Simulation summary

B1WC predicts that SbAsSe$_4$ (Cm, #8) (remark: doubtful: it includes the strain energy of another functional's geometry) has a mixing enthalpy with respect to C2/m AsSe$_2$ and C2/m SbSe$_2$ of 8.733 meV/atom.
N12 gives hafnium tantalum niobium carbide (Hf$_3$TaNb$_3$C$_7$) (Cm, #8) a mean density of states in a window of roughly ±0.4 eV centred on E$_F$ of 0.287 states/eV per atom.
r²SCAN predicts that tantalum molybdenum silicide (Ta$_7$MoSi$_4$) (C2, #5) (intermediate pair configuration) has a minimum distance between the two molybdenum atoms of 3.313 Å.
r²SCAN gives zinc-site bismuth (Bi$_\text{Zn}$) in Zn$_2$SiO$_4$ (I$\bar{4}$2d, #122) (1 out of 8) an a of 7.251 Å, a c lattice constant of 6.375 Å, a mean distance between the dopant and its 4 nearest neighbours of 2.316 Å and a volumetric strain based on volume per atom of 5.751 %.
r²SCAN gives calcium lanthanum platinum silicide (CaLa$_3$Pt$_2$Si$_2$) (Pm, #6) a calculated bandgap energy of 0.00 eV.
PET-OMat-S (machine-learned potential) predicts that strontium aluminum telluride (SrAl$_2$Te$_4$) (P4/nbm, #125) has a polycrystalline shear modulus in the Voigt-Reuss-Hill approximation of 13.61 GPa, an isotropic Young's modulus in the Voigt–Reuss–Hill (VRH) scheme of 33.92 GPa, a C11 of 31.79 GPa, a C12 of 16.97 GPa, a C13 of 11.68 GPa and a C33 of 60.45 GPa.
optB86b-vdW gives a (100) film of barium magnesium germanide (BaMg$_2$Ge$_2$) (~9 Å thick) a calculated bandgap energy of 0.00 eV.
r²SCAN predicts that RbMnCl$_2$Br (I4/mcm, #140) has an a of 7.047 Å and a c lattice constant of 10.83 Å.
r²SCAN predicts that the (101) surface plane of intermetallic V$_3$Fe$_2$ (P4/mmm, #123) (11.2 Å thick film) (remark: doubtful) has a mean density of states in a window of roughly ±0.2 eV centred on E$_F$ of 0.766 states/eV per atom and a maximum local spin moment of 2.924 Bohr magnetons.
HSE12s gives the (110) surface of Co2GaGe (Fm-3m) (4.0 Å film) (remark: doubtful: it includes the strain energy of another functional's geometry) an E$_{surf}$ of 0.17 J/m2.
r²SCAN predicts that a neutral platinum-on-copper antisite defect (Pt$_\text{Cu}$) in intermetallic YPt$_2$Cu$_2$ (I4/mmm, #139) (25-site supercell, all Δμ = 0 relative to the elemental phases) has a formation energy of -0.24 eV.
MS1 predicts that the (110) surface plane of intermetallic BaSrPdAg (F$\bar{4}$3m, #216) (10.8 Å thick film) has a vacuum work function of 2.06 eV.
PET-OMat-S (machine-learned potential) predicts that the (10$\bar{1}$0) surface plane of intermetallic Pd$_4$Cu$_3$Ga$_2$ (P$\bar{3}$m1, #164) (3.6 Å thick film) has an E$_{surf}$ of 1.42 J/m2.
r2SCAN+rVV10 gives hafnium titanium nickel silicide (HfTiNi$_2$Si$_8$) (P1, #1) a mean density of states in a window of roughly ±0.4 eV centred on E$_F$ of 0.364 states/eV per atom.
r2SCAN+rVV10 predicts that CsHgTlCl6 (P312) (remark: doubtful) has a directionally averaged hole effective mass (harmonic mean) of 4.548 m0.
GGA-PBEsol predicts that the (001) surface plane of intermetallic Ag$_4$Zn$_2$Ga$_5$ (C2/m, #12) (18.9 Å thick film) has a calculated bandgap energy of 0.00 eV.
r²SCAN predicts that RbO$_4$Br (Pnma, #62) has an effective mass of electrons of 0.79 m0.
GGA-PBEsol predicts that BiSeI (Pnma, #62) has an effective mass of electrons of 0.25 m0.
optPBE-vdW gives TiTe2 (P63mc) a mean density of states in a window of roughly ±0.4 eV centred on E$_F$ of 0.539 states/eV per atom.
SOGGA gives ordered MgTe$_{0.75}$S$_{0.25}$ (Amm2, #38) an effective mass of electrons of 0.23 m0.
r²SCAN gives a neutral W vacancy (site 4 of 4) in TaW4MoN6 (P3m1) (48-atom cell, from the pure elements) a formation energy of 0.63 eV.
GGA-PBEsol predicts that intermetallic HfAu$_5$ (C2/m, #12) has an atomic volume of 17.5 A^3/atom.
optB88-vdW predicts that a sheet of TlNbOBr$_4$ (C2, #5) (1 monolayer) has a directionally averaged hole effective mass (harmonic mean) of 0.621 m0.
DFT-LDA predicts that the (001) surface plane of CdSnGe$_2$O$_6$ (C2/c, #15) (7.9 Å thick film) has an electron affinity (EA) of 4.14 eV.